Q: What does PBEsol+D3 give for trigonal ordered ZnS$_{0.5}$Se$_{0.5}$ (P3m1) (under biaxial strain of +2.25% in the (0001) plane, other dimensions fixed)?
A: The hole mass (harmonic mean over directions) is 0.328 m_e.

Task: estimate the DFT (PBE) result for ellisite (Tl$_3$AsS$_3$) (R3m) (remark: doubtful).
Answer: hole mass (harmonic mean over directions) 0.875 m_e

Q: What does DFT (PBE) give for tetragonal LiBiHf$_2$O$_6$ (I$\bar{4}$2m) (external pressure of 4 GPa) (remark: doubtful)?
A: The hole mass (harmonic mean over directions) is 1.489 m_e.

Q: What does DFT (r2SCAN) give for GeCSi2O8 (P3) (at 5 GPa)?
A: The hole mass (harmonic mean over directions) is 1.893 m_e.

Q: What does DFT (PBE) give for orthorhombic Ba2SiO4 (Pnma) (at 3 GPa) (remark: doubtful)?
A: The hole mass (harmonic mean over directions) is 2.622 m_e.

Task: estimate the DFT (PBEsol) result for Li2SrSnS4 (I-42m) (at 1 GPa).
Answer: hole mass (harmonic mean over directions) 0.747 m_e

Task: estimate the DFT (PBE) result for cubic perovskite rubidium zinc fluoride (ε$_{biax}$ = +1.5% in the (111) plane) (remark: doubtful).
Answer: hole mass (harmonic mean over directions) 1.176 m_e

Q: What does DFT (PBEsol) give for monoclinic ordered MgS$_{0.1}$Se$_{0.8}$Te$_{0.1}$ (Cm)?
A: The hole mass (harmonic mean over directions) is 0.778 m_e.

Q: What does DFT (PBE) give for HfSiGe2O8 (P-1)?
A: The hole mass (harmonic mean over directions) is 1.571 m_e.

Q: What does revTPSS give for Sc2In3AlN6 (Amm2)?
A: The hole mass (harmonic mean over directions) is 1.699 m_e.

Q: What does r2SCAN+rVV10 give for trigonal ordered In$_{0.125}$Ga$_{0.875}$Se (P3m1) (strained +2.4% in shear between [1$\bar{1}$00] and [0001])?
A: The hole mass (harmonic mean over directions) is 0.305 m_e.

Task: estimate the DFT (PBE) result for MgHfO3 (I4/mcm) (remark: doubtful).
Answer: hole mass (harmonic mean over directions) 0.911 m_e

Q: What does DFT (r2SCAN) give for cubic cesium silver antimony chloride (ε$_{biax}$ = -1% in the (110) plane)?
A: The hole mass (harmonic mean over directions) is 0.384 m_e, the energy relative to the unstrained cell is 0.978 meV/atom and the mean in-plane stress, positive in tension is -0.448 GPa.

Q: What does DFT (PBE) give for 8H-silicon carbide (P6$_3$mc)?
A: The hole mass (harmonic mean over directions) is 0.620 m_e.
Experiment gives SiC (alpha, wurtzite, P63mc) a hole mass of 1 m_e (300 K).

Task: estimate the DFT (PBE) result for orthorhombic W$_2$MoO$_9$ (Cmmm) (ε$_{biax}$ = +3.6% in the (001) plane) (remark: doubtful: the gap is so narrow that the bands may be inverted).
Answer: hole mass (harmonic mean over directions) 2.007 m_e

Q: What does GFN1-xTB (tight binding) give for an atomically thin sheet of ordered MoSe$_{0.5}$S$_{1.5}$ (+2.4% uniaxial strain along the shortest lattice vector, other dimensions fixed)?
A: The hole mass (harmonic mean over directions) is 1.204 m_e, the energy relative to the unstrained cell is 4.434 meV/atom and the uniaxial stress, positive in tension is 1.828 N/m.

Task: estimate the LDA (VWN)+U result for CdCl2-type nickel dichloride (remark: doubtful).
Answer: hole mass (harmonic mean over directions) 1.337 m_e

Task: estimate the r2SCAN+D3(BJ) result for monoclinic ordered Zr$_{0.5}$Ti$_{0.5}$Cl$_4$ (P2) (ε$_{biax}$ = +1.5% in the (001) plane) (remark: doubtful).
Answer: hole mass (harmonic mean over directions) 1.945 m_e

Task: estimate the DFT (PBEsol) result for rhombohedral ordered CdSe$_{0.2}$Te$_{0.8}$ (R3m).
Answer: hole mass (harmonic mean over directions) 0.123 m_e

Task: estimate the DFT (PBE) result for ScAuC (P63mc).
Answer: hole mass (harmonic mean over directions) 0.285 m_e

Q: What does DFT (PBEsol) give for an atomically thin sheet of SnZnSe$_2$?
A: The hole mass (harmonic mean over directions) is 0.227 m_e.

Task: estimate the AM05 result for hexagonal Sc$_5$GaN$_6$ (P$\bar{6}$m2).
Answer: hole mass (harmonic mean over directions) 0.305 m_e

Task: estimate the DFT (PBEsol) result for orthorhombic YSc$_2$In$_3$N$_6$ (Imm2) (remark: doubtful).
Answer: hole mass (harmonic mean over directions) 0.388 m_e

Q: What does DFT (PBEsol) give for monoclinic titanium orthosilicate (C2) (ε$_{biax}$ = +1% in the (001) plane) (remark: doubtful)?
A: The hole mass (harmonic mean over directions) is 1.857 m_e.

Task: estimate the LAK result for Sr2HfZrO6 (P4/mmm) (remark: doubtful).
Answer: hole mass (harmonic mean over directions) 1.297 m_e

Task: estimate the DFT (PBE) result for trigonal LaScY$_2$O$_6$ (P3m1) (remark: doubtful).
Answer: hole mass (harmonic mean over directions) 1.520 m_e

Q: What does AM05 give for monoclinic zirconium oxide (P2$_1$/c) (remark: doubtful)?
A: The hole mass (harmonic mean over directions) is 2.696 m_e.

Q: What does DFT (PBEsol) give for rhombohedral ordered Mg$_{0.5}$Zn$_{0.5}$GeO$_3$ (R3)?
A: The hole mass (harmonic mean over directions) is 2.224 m_e.

Q: What does DFT (PBEsol) give for rhombohedral ordered Ga$_{0.25}$Al$_{0.75}$P$_{0.75}$As$_{0.25}$ (R3m) (uniaxially strained by +3% along [0001], zero transverse strain)?
A: The hole mass (harmonic mean over directions) is 0.288 m_e, the energy relative to the unstrained cell is 9.074 meV/atom and the uniaxial stress, positive in tension is 4.614 GPa.

Task: estimate the WC result for monoclinic GaAlS$_3$ (Cm) (remark: doubtful).
Answer: hole mass (harmonic mean over directions) 0.845 m_e

Q: What does GLLB-SC give for wurtzite aluminum antimonide (ε$_{biax}$ = +1% in the (11$\bar{2}$0) plane)?
A: The hole mass (harmonic mean over directions) is 0.252 m_e.
When unstrained AlSb (zincblende, F-43m) is measured, the hole mass is 0.4 m_e (300 K).

Task: estimate the DFT (LDA) result for rhombohedral ordered Al$_{0.5}$In$_{0.5}$GaS$_3$ (R3).
Answer: hole mass (harmonic mean over directions) 0.595 m_e